The (010) surface of NaNO2 (space group Imm2) (13.7 Å film) was studied in MACE-MPA-0+D3(BJ) (machine-learned potential), where its surface energy equals 0.6 J/m².